First-principles data

At the B2GP-PLYP-D3(BJ)//ωB97X-D3(BJ) level, the gas-phase ion-pair formation e⁻ + Co(MeCp)(CO)2 → Co(MeCp)(CO)⁻ + CO⁺ + e⁻ (remark: not checked against measurements; the double hybrid and the other functionals disagree) shows a thermochemical threshold E_th(0 K) of 16.37 eV.
According to B2GP-PLYP-D3(BJ)//ωB97X-D3(BJ), the ionizing collision of an electron with a free NiOBr molecule producing NiO + Br⁺ + 2e (remark: not checked against measurements; spin-contaminated) has a thermochemical threshold E_th(0 K) of 14.88 eV.
At the B2GP-PLYP-D3(BJ)//ωB97X-D3(BJ) level, the gas-phase dissociative ionization e⁻ + SnF(OH)2 → Sn(OH)2 + F⁺ + 2 e⁻ (remark: not checked against measurements) shows a thermochemical threshold E_th(0 K) of 20.15 eV.
At the ωB97M-V//ωB97X-D3(BJ) level, the gas-phase dissociative electron attachment e⁻ + GeMe → Ge + CH3⁻ (remark: not checked against measurements; an atom's spin-orbit lowering may be too small) shows a thermochemical threshold E_th(0 K) of 2.56 eV.
At the ωB97M-V//ωB97X-D3(BJ) level, the gas-phase dissociative ionization e⁻ + HfCl4(NHMe2) → HfCl4⁺ + HNMe2 + 2 e⁻ (remark: not checked against measurements) shows a thermochemical threshold E_th(0 K) of 12.57 eV.
At the r2SCAN-D4//ωB97X-D3(BJ) level, the gas-phase dissociative ionization e⁻ + GaBr3(thf) → GaBr3⁺ + THF + 2 e⁻ (thf: tetrahydrofuran) (remark: not checked against measurements) shows a thermochemical threshold E_th(0 K) of 11.33 eV.
At the PBE0-D3(BJ)//ωB97X-D3(BJ) level, the gas-phase dissociative electron attachment e⁻ + Ti(OiPr)3 → Ti(OiPr)2 + OiPr⁻ (remark: not checked against measurements) shows a thermochemical threshold E_th(0 K) of 2.93 eV.
At the B2GP-PLYP-D3(BJ)//ωB97X-D3(BJ) level, dissociative electron attachment to gas-phase SiClBrI₂ yielding SiBrI₂⁻ + Cl (remark: not checked against measurements) shows a thermochemical threshold E_th(0 K) of 1.15 eV.